Calculated properties

Formula  System  Theory  Remark  Result
reaction Ti(N(CH3)2)* → Ti* + N(CH3)2* on Si-terminated C49-TiSi2(021) (axes a < c < b)  -  harmonic transition-state theory on RPBE//rev-vdW-DF2  -  log10 of the forward rate constant in s⁻¹ (200 °C) -6.7; log10 of the forward rate constant in s⁻¹ (300 °C) -3.6; log10 of the forward rate constant in s⁻¹ (400 °C) -1.3; log10 of the backward rate constant in s⁻¹ (300 °C, per site at unit coverages) 4.7
CH3CH2CH2CH3* → CH3CH2CH2CH2* + H* on Ir(211)  -  harmonic transition-state theory on rev-vdW-DF2  this method missed its lab check on barriers  log10 of the forward rate constant in s⁻¹ (200 °C) 9.5; log10 of the forward rate constant in s⁻¹ (300 °C) 10.0; log10 of the forward rate constant in s⁻¹ (400 °C) 10.3; log10 of the backward rate constant in s⁻¹ (300 °C, per site at unit coverages) 4.4; log10 of the reaction probability per collision from the gas (300 °C) -0.1
reaction Ru(EtCp)(dmpd)* → Ru(cyclo[C(CHCH3)CHCHCHCH])(dmpd)* + H* on Ru(0001) precovered with 1.3 dmpd per nm²  1.59 nm² cell, dmpd: 2,4-dimethylpentadienyl  harmonic transition-state theory on RPBE//rev-vdW-DF2  may be too fast, as any rise to the separated fragments isn't counted; the reactant is unbound in this method, so this means little  log10 of the forward rate constant in s⁻¹ (200 °C) 2.4; log10 of the forward rate constant in s⁻¹ (300 °C) 4.2; log10 of the forward rate constant in s⁻¹ (400 °C) 5.5
reaction TiBr* → Ti* + Br* on Si-terminated TiSi(210) (axes b < c < a)  -  harmonic transition-state theory on optB88-vdW//rev-vdW-DF2  the same calculation in rev-vdW-DF2 missed its lab check on barriers  log10 of the forward rate constant in s⁻¹ (200 °C) 0.9; log10 of the forward rate constant in s⁻¹ (300 °C) 2.9; log10 of the forward rate constant in s⁻¹ (400 °C) 4.3; log10 of the backward rate constant in s⁻¹ (300 °C, per site at unit coverages) 11.7
SiHCl2* → SiHCl* + Cl* on the Si-terminated NbSi2(10-12) surface  -  harmonic transition-state theory on RPBE//rev-vdW-DF2  -  log10 of the forward rate constant in s⁻¹ (200 °C) 10.0; log10 of the forward rate constant in s⁻¹ (300 °C) 10.4; log10 of the forward rate constant in s⁻¹ (400 °C) 10.7; log10 of the backward rate constant in s⁻¹ (300 °C, per site at unit coverages) 4.8
the reaction CH3CH2CH2* → CH3CHCH2* + H* on Al/Sc-terminated Al3Sc(111)  -  harmonic transition-state theory on rev-vdW-DF2  this method missed its lab check on barriers  log10 of the forward rate constant in s⁻¹ (200 °C) 7.0; log10 of the forward rate constant in s⁻¹ (300 °C) 8.2; log10 of the forward rate constant in s⁻¹ (400 °C) 9.0; log10 of the backward rate constant in s⁻¹ (300 °C, per site at unit coverages) 8.0
reaction Rh(acac)(CO)2* → Rh(acac)(CO)* + CO* on Rh(111) precovered with 5.7 NH per nm²  1.57 nm² cell, acac: acetylacetonate  harmonic transition-state theory on optB88-vdW//rev-vdW-DF2  the same calculation in rev-vdW-DF2 missed its lab check on clean surfaces' barriers; may be too fast, as any rise to the separated fragments isn't counted  log10 of the forward rate constant in s⁻¹ (200 °C) 9.6; log10 of the forward rate constant in s⁻¹ (300 °C) 10.2; log10 of the forward rate constant in s⁻¹ (400 °C) 10.7; log10 of the reaction probability per collision from the gas (300 °C, if the layer doesn't block it) 0.0
reaction SiBr* + H* → HBr* + Si* on Si-terminated hexagonal MoSi2(10-11)  -  harmonic transition-state theory on RPBE//rev-vdW-DF2  -  log10 of the forward rate constant in s⁻¹ (200 °C, per site at unit coverages) -4.7; log10 of the forward rate constant in s⁻¹ (300 °C, per site at unit coverages) -1.6; log10 of the forward rate constant in s⁻¹ (400 °C, per site at unit coverages) 0.6; log10 of the backward rate constant in s⁻¹ (300 °C, per site at unit coverages) 8.1
scission of CH3NCH2* into CH3NCH* and H* on γ-TiAl(110) terminated by Al  -  harmonic transition-state theory on optB88-vdW//rev-vdW-DF2  the same calculation in rev-vdW-DF2 missed its lab check on barriers  log10 of the forward rate constant in s⁻¹ (200 °C) 10.6; log10 of the forward rate constant in s⁻¹ (300 °C) 11.1; log10 of the forward rate constant in s⁻¹ (400 °C) 11.4; log10 of the backward rate constant in s⁻¹ (300 °C, per site at unit coverages) 5.8; log10 of the reaction probability per collision from the gas (300 °C) 0.0
CHNH2* → NH2* + CH* on Si-terminated IrSi(011) (b < a < c)  -  harmonic transition-state theory on r2SCAN+rVV10//rev-vdW-DF2  the same calculation in rev-vdW-DF2 missed its lab check on barriers  log10 of the forward rate constant in s⁻¹ (200 °C) 7.0; log10 of the forward rate constant in s⁻¹ (300 °C) 8.1; log10 of the forward rate constant in s⁻¹ (400 °C) 8.9; log10 of the backward rate constant in s⁻¹ (300 °C, per site at unit coverages) 6.4
reaction Mo(CH2CHCH2)Cp(CO)* → Mo(CH2CHCH2)(Cp)* + CO* on Mo(110)  -  harmonic transition-state theory on optB88-vdW//rev-vdW-DF2  the same calculation in rev-vdW-DF2 missed its lab check on barriers  log10 of the forward rate constant in s⁻¹ (200 °C) 4.7; log10 of the forward rate constant in s⁻¹ (300 °C) 6.1; log10 of the forward rate constant in s⁻¹ (400 °C) 7.1; log10 of the backward rate constant in s⁻¹ (300 °C, per site at unit coverages) 7.7
CH2CC* + O* → CHCC* + OH* step on the (110) surface of W  -  harmonic transition-state theory on RPBE//rev-vdW-DF2  -  log10 of the forward rate constant in s⁻¹ (200 °C, per site at unit coverages) -5.5; log10 of the forward rate constant in s⁻¹ (300 °C, per site at unit coverages) -2.3; log10 of the forward rate constant in s⁻¹ (400 °C, per site at unit coverages) 0.0; log10 of the backward rate constant in s⁻¹ (300 °C, per site at unit coverages) 7.5
reaction Al(dmap)(CH3)* → Al(dmap)* + CH3* on Cu(111)  dmap: 1-dimethylamino-2-propoxide  harmonic transition-state theory on RPBE//rev-vdW-DF2  -  log10 of the forward rate constant in s⁻¹ (200 °C) 6.6; log10 of the forward rate constant in s⁻¹ (300 °C) 7.7; log10 of the forward rate constant in s⁻¹ (400 °C) 8.5; log10 of the backward rate constant in s⁻¹ (300 °C, per site at unit coverages) 9.7
CH3CCHCCH* → CH3CCH* + CHC* on Si-terminated NiSi2(111)  -  harmonic transition-state theory on r2SCAN+rVV10//rev-vdW-DF2  the same calculation in rev-vdW-DF2 missed its lab check on barriers  log10 of the forward rate constant in s⁻¹ (200 °C) -7.9; log10 of the forward rate constant in s⁻¹ (300 °C) -4.1; log10 of the forward rate constant in s⁻¹ (400 °C) -1.4; log10 of the backward rate constant in s⁻¹ (300 °C, per site at unit coverages) 7.4
elementary step Co(C2H4)* + * → Co* + C2H4* on Co(0001)  -  harmonic transition-state theory on rev-vdW-DF2  this method missed its lab check on barriers; the saddle has no imaginary mode on a rigid slab  log10 of the forward rate constant in s⁻¹ (200 °C) 9.0; log10 of the forward rate constant in s⁻¹ (300 °C) 9.4; log10 of the forward rate constant in s⁻¹ (400 °C) 9.7; log10 of the backward rate constant in s⁻¹ (300 °C, per site at unit coverages) 10.6
the reaction Ru(acac)2* → Ru(CH3C(O)CC(CH3)O)(acac)* + H* on Al-terminated RuAl(100)  acac: acetylacetonate  harmonic transition-state theory on r2SCAN+rVV10//rev-vdW-DF2  the same calculation in rev-vdW-DF2 missed its lab check on barriers; the barrier may be too low, as DFT didn't follow the whole path  log10 of the forward rate constant in s⁻¹ (200 °C) -7.8; log10 of the forward rate constant in s⁻¹ (300 °C) -4.1; log10 of the forward rate constant in s⁻¹ (400 °C) -1.5; log10 of the backward rate constant in s⁻¹ (300 °C, per site at unit coverages) -4.1
the reaction CCN* → C2* + N* on Al/Ni-terminated NiAl(110)  -  harmonic transition-state theory on RPBE//rev-vdW-DF2  -  log10 of the forward rate constant in s⁻¹ (200 °C) -12.4; log10 of the forward rate constant in s⁻¹ (300 °C) -8.2; log10 of the forward rate constant in s⁻¹ (400 °C) -5.2; log10 of the backward rate constant in s⁻¹ (300 °C, per site at unit coverages) -4.5
Mo(NH2)Cl2*-to-Mo(HCl)(NH)Cl* conversion on Mo/N-terminated beta-Mo2N(001)  -  harmonic transition-state theory on rev-vdW-DF2  this method missed its lab check on barriers; only an estimate, as no saddle converged  log10 of the forward rate constant in s⁻¹ (200 °C) -8.4; log10 of the forward rate constant in s⁻¹ (300 °C) -4.5; log10 of the forward rate constant in s⁻¹ (400 °C) -1.6; log10 of the backward rate constant in s⁻¹ (300 °C) 8.3
the reaction cyclo[CH(SiH2)CHCHCHCH]* → (Cp)* + SiH2* on Si-terminated Mo3Si(110)  -  harmonic transition-state theory on r2SCAN+rVV10//rev-vdW-DF2  the same calculation in rev-vdW-DF2 missed its lab check on barriers  log10 of the forward rate constant in s⁻¹ (200 °C) 10.6; log10 of the forward rate constant in s⁻¹ (300 °C) 11.2; log10 of the forward rate constant in s⁻¹ (400 °C) 11.6; log10 of the backward rate constant in s⁻¹ (300 °C, per site at unit coverages) 9.5
the reaction Al(iPr-amd)(C2H5)2* → Al(C2H5)2* + iPr-amd* on Al-terminated θ-CuAl2(001)  iPr-amd: N,N'-diisopropylacetamidinate  harmonic transition-state theory on r2SCAN+rVV10//rev-vdW-DF2  the same calculation in rev-vdW-DF2 missed its lab check on barriers; the saddle has no imaginary mode on a rigid slab; DFT didn't follow the whole path  log10 of the forward rate constant in s⁻¹ (200 °C) 3.5; log10 of the forward rate constant in s⁻¹ (300 °C) 5.0; log10 of the forward rate constant in s⁻¹ (400 °C) 6.1; log10 of the backward rate constant in s⁻¹ (300 °C, per site at unit coverages) 0.6; log10 of the reaction probability per collision from the gas (300 °C) -7.5
reaction CoCp(CO)2* → CoCp(CO)* + CO* on Al/Co-terminated CoAl(110)  -  harmonic transition-state theory on optB88-vdW//rev-vdW-DF2  the same calculation in rev-vdW-DF2 missed its lab check on barriers; the program warned about an electronic state; it probably has a faster way to split  log10 of the forward rate constant in s⁻¹ (200 °C) 12.0; log10 of the forward rate constant in s⁻¹ (300 °C) 12.0; log10 of the forward rate constant in s⁻¹ (400 °C) 12.1; log10 of the backward rate constant in s⁻¹ (300 °C, per site at unit coverages) 5.4; log10 of the reaction probability per collision from the gas (300 °C) 0.0
reaction SiH3OCH(CH2N(CH3)2)(CH3)* → SiH2OCH(CH2N(CH3)2)(CH3)* + H* on Ni/Si-terminated NiSi(010) (axes b < a < c)  -  harmonic transition-state theory on rev-vdW-DF2  this method missed its lab check on barriers; it probably has a faster way to split  log10 of the forward rate constant in s⁻¹ (200 °C) 12.9; log10 of the forward rate constant in s⁻¹ (300 °C) 13.0; log10 of the forward rate constant in s⁻¹ (400 °C) 13.0; log10 of the backward rate constant in s⁻¹ (300 °C, per site at unit coverages) 6.4; log10 of the reaction probability per collision from the gas (300 °C) 0.0
loss of one F atom from adsorbed AlH2F to the Al/Rh-terminated RhAl(110) surface, leaving AlH2* and F*  -  harmonic transition-state theory on optB88-vdW//rev-vdW-DF2  the same calculation in rev-vdW-DF2 missed its lab check on barriers; the saddle has no imaginary mode on a rigid slab  log10 of the forward rate constant in s⁻¹ (200 °C) -1.7; log10 of the forward rate constant in s⁻¹ (300 °C) 0.6; log10 of the forward rate constant in s⁻¹ (400 °C) 2.3; log10 of the backward rate constant in s⁻¹ (300 °C, per site at unit coverages) 10.0; log10 of the reaction probability per collision from the gas (300 °C) 0.0
reaction cyclo[C(CH3)(Si)CHCHCHCH]* → (MeCp)* + Si* on Si-terminated PtSi(011) (axes b < a < c)  -  harmonic transition-state theory on RPBE//rev-vdW-DF2  -  log10 of the forward rate constant in s⁻¹ (200 °C) 7.5; log10 of the forward rate constant in s⁻¹ (300 °C) 8.8; log10 of the forward rate constant in s⁻¹ (400 °C) 9.7; log10 of the backward rate constant in s⁻¹ (300 °C, per site at unit coverages) 7.8
reaction RuCl(CO)2* → Ru(CO)2* + Cl* on Ru/Si-terminated CsCl-type RuSi(110)  -  harmonic transition-state theory on RPBE//rev-vdW-DF2  the saddle is mainly another motion than the bond's breaking  log10 of the forward rate constant in s⁻¹ (200 °C) 8.8; log10 of the forward rate constant in s⁻¹ (300 °C) 9.5; log10 of the forward rate constant in s⁻¹ (400 °C) 10.0; log10 of the backward rate constant in s⁻¹ (300 °C, per site at unit coverages) 11.9
reaction Ti(CH3CH(CH2)CH3)(N(CH3)2)2Cl* → Ti(CH3C(CH2)CH3)(N(CH3)2)2Cl* + H* on Al-terminated Al3Ti(110)  -  harmonic transition-state theory on r2SCAN+rVV10//rev-vdW-DF2  the same calculation in rev-vdW-DF2 missed its lab check on barriers; may include the slab's own magnetism; further bonds break past the saddle  log10 of the forward rate constant in s⁻¹ (200 °C) 2.6; log10 of the forward rate constant in s⁻¹ (300 °C) 4.6; log10 of the forward rate constant in s⁻¹ (400 °C) 6.0; log10 of the backward rate constant in s⁻¹ (300 °C, per site at unit coverages) 7.0
loss of one H atom from adsorbed CH3C(CH)CH2 to the Al/Ir-terminated IrAl(110) surface, leaving CH3C(CH)CH* and H*  -  harmonic transition-state theory on RPBE//rev-vdW-DF2  -  log10 of the forward rate constant in s⁻¹ (200 °C) 10.0; log10 of the forward rate constant in s⁻¹ (300 °C) 10.7; log10 of the forward rate constant in s⁻¹ (400 °C) 11.2; log10 of the backward rate constant in s⁻¹ (300 °C, per site at unit coverages) 5.4
adsorbed-state conversion of Ti(NH3)I4 into Ti(NH2)(HI)I3 on (100)-oriented TiN with nitrogen/titanium surface termination  -  harmonic transition-state theory on r2SCAN+rVV10//rev-vdW-DF2  the same calculation in rev-vdW-DF2 missed its lab check on barriers; further bonds break past the saddle  log10 of the forward rate constant in s⁻¹ (200 °C) -10.9; log10 of the forward rate constant in s⁻¹ (300 °C) -6.6; log10 of the forward rate constant in s⁻¹ (400 °C) -3.6
reaction Ni(PF3)* → Ni* + PF3* on Ni-terminated δ-Ni2Si(100) (axes b < a < c)  -  harmonic transition-state theory on r2SCAN+rVV10//rev-vdW-DF2  the same calculation in rev-vdW-DF2 missed its lab check on barriers  log10 of the forward rate constant in s⁻¹ (200 °C) 5.7; log10 of the forward rate constant in s⁻¹ (300 °C) 7.0; log10 of the forward rate constant in s⁻¹ (400 °C) 7.8; log10 of the backward rate constant in s⁻¹ (300 °C, per site at unit coverages) 7.0
breakup of surface-bound CH2CCHCC into an adsorbed CHCCHCC fragment and one hydrogen adatom on the scandium/silicon-terminated (010) face of ScSi (c the shortest axis, b the longest)  -  harmonic transition-state theory on r2SCAN+rVV10//rev-vdW-DF2  the same calculation in rev-vdW-DF2 missed its lab check on barriers  log10 of the forward rate constant in s⁻¹ (200 °C) 2.8; log10 of the forward rate constant in s⁻¹ (300 °C) 4.6; log10 of the forward rate constant in s⁻¹ (400 °C) 5.9; log10 of the backward rate constant in s⁻¹ (300 °C, per site at unit coverages) 4.3